Computed values

Within TASK, Mo on Al's site near the interface of amorphous Al2O3 on amorphous InGa3Zn2O8 (0.0 Å into the amorphous InGa3Zn2O8 from interface 1, at a site bonded to 5 O) (remark: one site in one model; the glass itself may hold the carrier) is found to have a (+3/+2) charge transition level above the VBM of amorphous InGa₃Zn₂O₈ of 0.52 eV.
Substitutional bismuth on the lanthanum site in A-lanthanum sesquioxide (charge +1, spin 1/2, about C3v symmetry, nucleus: La with 7 O at 2.35 to 2.71 Å, 2.48 Å from the atom with the most spin, mean of 6 alike) was studied in r2SCAN on HSE06 geometries (remark: this charge is never the stable one), where its spin density integrated over the atom's Voronoi cell equals 0.001 electrons.
Within ωB97M-V/SMD//B3LYP-D4, the aqueous cleavage of the In-P bond of In(OH)2(H2O)-PH2 (a cluster model of InP) by HBr (3 further explicit waters, etchant at 1 mol/L, its parts already together, a path on which the metal first binds the new group) (remark: this method missed its lab check; the change with temperature is unreliable; the metal has fewer neighbors than in many solids, so may react far more easily than its film; the metal may hold too few waters; ωB97M-V's barriers on metals are below measured ones) is found to have an effective activation Gibbs energy at 80 °C (maximum rise above the lowest preceding minimum, reactants included) of 97.2 kJ mol⁻¹ and a log10 of the pseudo-first-order Eyring rate constant per bond in s⁻¹ at 80 °C and 1 mol/L preassociated etchant of -1.5.
Within HSE06 ΔSCF on r2SCAN+rVV10 geometries, a surface Zn atom (bonded to 3 O, and to N of the adsorbate; 0.1 Å above the adsorbate-free surface's top heavy atom; one of 2 alike) beside the adsorbed product of the step SiH(NMe2)3 → SiH(NMe2)2* + NMe2* on bare wurtzite ZnO(10-10) (coverage 0.75 per nm²) (remark: its lab check passed, but had no case like this; its calibration, in a metal, may not carry over; the product may have lower forms) is found to have a Zn 2p3/2 binding energy (referenced to the vacuum level of the adsorbate-free surface, calibrated to one measured line) of 1025.97 eV.
One H2O molecule in GeSe glass (guest at the saddle point, in the migration bottleneck of one glass model, centred 2.62 Å from the nearest atom before gas insertion, tightest contact H to Se 2.33 Å) was studied in r2SCAN+rVV10 (remark: a learned potential made the glass), where its 7th highest harmonic normal-mode frequency of the gas species with the glass network fixed equals 230 1/cm and its 8th highest harmonic normal-mode frequency of the gas species with the glass network fixed equals 180 1/cm.
Within r2SCAN, substitutional scandium on the silicon site in 4H-carborundum (4H polytype, charge -1, on the Si site with 4 C at 1.88 to 1.89 Å, atom: C with 3 Si at 1.82 to 1.83 Å and 1 Sc at 2.11 Å, 2.1 Å from the defect) is found to have a ground-state Bader charge of C of -2.65 e and a C Bader charge variation ΔQ with respect to the perfect lattice of 0.08 e.
Within HSE06 ΔSCF on r2SCAN+rVV10 geometries, a surface O atom (bonded to 3 In, and to Ga of the adsorbate; 0.4 Å below the adsorbate-free surface's top heavy atom) beside the adsorbed product of the step O-GaEt2* + H2O → O-GaEt(OH)* + C2H6 (earlier: GaEt3 binds at O-H and loses Et as C2H6) on hydroxylated (111)-oriented slab of bixbyite In₂O₃ with 3.4 bridged OH groups per nm² (0.56 nm⁻² coverage) (remark: its lab check passed, but had no case like this; the product may have lower forms) is found to have an O 1s binding energy (referenced to the vacuum level of the adsorbate-free surface, calibrated to one measured line) of 534.31 eV and an O 1s relative binding energy (substrate line set to zero) of 0.49 eV.
Within HISS, an In vacancy near the Al₂O₃/InP(001) interface with In termination (InP side of interface 1 (upper cation-terminated (001) face, against Al₂O₃), 6.5 Å deep, coordinated by 4 P) (remark: one site in one model; a metastable level in HSE06; the defect moves or rebonds away from this site; the same calculation in HSE06 missed its lab check) is found to have a defect transition level (0/-1) above E_V of InP of 1.59 eV and a defect transition level (-1/-2) above E_V of InP of 0.85 eV.
Within RPBE, H diffusion along the Σ5 (001) twist grain boundary in fcc Rh (remark: the same calculation in r2SCAN missed its lab check) is found to have an excess energy of H on a substitutional site over the most favorable H configuration there of 0.93 eV and an interstitial hydrogen energy relative to the most stable hydrogen state there of 0.00 eV.
An O atom (neighbours Ga at 1.84 Å (which has 4 O), Zn at 2.02 Å (4 O), In at 2.18 Å (5 O), Zn at 2.20 Å (5 O)) in amorphous InGaZnO4 (cooled at 3 K/ps) (defect-free, quenched sample 5, 1 eV broadening, energy scale calibrated to ZnO's measured peak) was studied in r2SCAN with a full core hole (remark: not checked against measurements; a learned potential made the glass), where its cross section at the 1st of 2 maxima in the O K-edge NEXAFS spectrum equals 1.13 Mb and its cross section at the 2nd of 2 maxima in the O K-edge NEXAFS equals 0.71 Mb.
Within r2SCAN on HSE06 geometries, B on Al's site next to Zr on Al's site in wurtzite AlN (P63mc) (charge -1, spin 1, about Cs symmetry, nucleus: Zr with 5 N at 2.13 to 2.60 Å, part of the defect and with the most spin) (remark: not checked against measurements; sensitive to the k-mesh) is found to have an e²qQ/h (⁹¹Zr) of 23.8 MHz.
Within ωB97X-D3(BJ), the gas-phase abstraction Sc(Me-amd)Cp2 + CH3 → Sc(CH3NC(CH3)NCH2)Cp2 + CH4 (Me-amd: N,N'-dimethylacetamidinate) is found to have a d(C-H) for the reacting bond of reactant 1 of 1.11 Å, a C-H Mayer BO (reacting bond, reactant 1) of 0.94, a Sc partial charge in the first reactant (Hirshfeld scheme) of 0.42 e and a reaction-centre C charge in the first reactant by Hirshfeld partitioning of -0.06 e.